First-principles data

r2SCAN molecular dynamics predicts that a lattice Sb atom given an initial recoil energy in AlSb (aluminium antimonide) (space group F4̄3m) (24.8 eV transferred to an atom coordinated to 4 Al, single event, 144 atoms per cell, 0 K, initial momentum along [-0.08 -1 -0.75], 33° off the direction to a bonded atom, Sb lying 4.3 Å downrange at a lateral offset of 0.7 Å) has a PKA displacement magnitude Δr(t = 8.43 fs) of 0.52 Å, a PKA displacement magnitude Δr(t = 10.27 fs) of 0.64 Å, a PKA displacement magnitude Δr(t = 16.02 fs) of 0.97 Å, a PKA displacement magnitude Δr(t = 24.36 fs) of 1.41 Å, a PKA displacement magnitude Δr(t = 34.54 fs) of 1.90 Å and a PKA displacement magnitude Δr(t = 50.97 fs) of 2.56 Å.
DFT-LDA gives La-doped antipolar orthorhombic Pbca ZrO₂ with 6.25% La on the cation sites and 1.56% charge-compensating O vacancies on the O sites (polar-phase (111) in-plane lattice, ε_∥ = 0%, this phase in its lowest-energy epitaxial orientation, single quasirandom Zr₃₀La₂O₆₃ supercell) (remark: not checked against measurements) a ΔE relative to the polar Pca2_1 film of -6.5 meV per formula unit.
PBEsol ΔSCF on r2SCAN+rVV10 geometries gives a C atom (bonded to 3 H and C; one of 9 alike) of intact adsorbed Ga(tBu)3 on SiO₂(101) (α-cristobalite, single SiOH: 4.9 nm⁻²) (coverage = 0.61/nm2) (remark: its lab check passed, but had no case like this) a binding energy E_b of the carbon 1s level with respect to the vacuum level of the surface without adsorbates (calibrated to one measured line) of 289.40 eV.
hybrid DFT (HSE06) gives Cd on C's site in C (space group Fd-3m) (charge 0, spin 1, about C3v symmetry, nucleus: C with 4 C at 1.50 to 1.57 Å, 1.5 Å from the atom with the most spin, mean of 6 alike) an A_iso(¹³C) of -7.66 MHz, a dipolar part of the ¹³C hyperfine interaction, (A∥ − A_iso)/2 of 0.92 MHz, an integrated spin magnetization in the atom's Voronoi volume of 0.008 electrons, a spin-up minus spin-down s occupation in the atom's PAW sphere of -0.002 electrons and a spin-up minus spin-down p occupation in the atom's PAW sphere of -0.004 electrons.
r2SCAN+rVV10 on r2SCAN geometries gives the recoil ejection of Br from the surface of molybdenum (110) (clean starting surface, added bromine coverage 7.2 nm⁻²) (topmost Br, bonded to 3 Mo atoms of the slab, initial velocity along the outward normal, 0.84 nm² supercell, T = 0 K) (remark: the same calculation in r2SCAN missed its lab check on differences between elements' cohesive energies) an energy cost of removing a neutral bromine atom with all atomic positions fixed of 4.00 eV.
PBEsol on r2SCAN geometries predicts that interstitially incorporated Ir in amorphous Si₂N₂O (Fermi level at the middle of the band gap) (remark: not checked against measurements; a learned potential made the glass; no lower charge was tried; the guest binds to a flaw of the glass in some cells) has an equilibrium charge state of -1 e.
DD-PBE0 on HSE06 geometries predicts that the Ga(Al)–Mg(Al) complex in sapphire (aluminum(III) oxide) (charge +2, spin 3/2, about C1 symmetry, nucleus: O with 3 Al at 1.90 to 1.99 Å, 2.69 Å from the atom with the most spin, the lower in isotropic coupling's size of 2 such) has a ¹⁷O isotropic hyperfine coupling constant of -20.5 MHz, an anisotropic part b of the ¹⁷O hyperfine interaction (A∥ = a_iso + 2b) of -42.3 MHz, a ¹⁷O quadrupole coupling constant of -13.4 MHz and an integrated spin magnetization in the atom's Voronoi volume of 0.839 electrons.
HSE06 ΔSCF predicts that an Al atom (bonded to 4 O at 1.75 to 1.78 Å; 2.2 Å from the defect's centre; 4.4 Å into the amorphous Al2O3 from the interface at the Ga face (0001) of Al0.25Ga0.75N) at interstitial H (charge +1; 4.9 Å into the amorphous Al2O3 from the interface at the N face (000-1) of Al0.25Ga0.75N) in a stack of Al₂O₃ on (0001)-oriented Al₀.₂₅Ga₀.₇₅N (remark: atoms' shifts narrowly missed their lab check; one small model of the interface; the glass has partly ordered; the frozen core made Al's shifts 12% off in test molecules) has an Al 2p core-level shift relative to the same atom in the defect-free structure of 1.22 eV.